DFT results

crystal, space group, system, theory, result
Cd3S2Se, P3m1, "Mn substituting for Cd (site 5 of 6), 1 in 18", DFT (PBE), lattice parameter a 4.235 Å; lattice parameter c 20.73 Å; average distance from the dopant site to its 4 nearest neighbors 2.523 Å; per-atom volume change ΔV/V_0 -0.926 %
TiMoN2, #25, "neutral V_{Ti} center, 32-atom simulation cell", DFT (LDA), average DOS within approximately ±0.4 eV of the Fermi level 0.274 states/eV per atom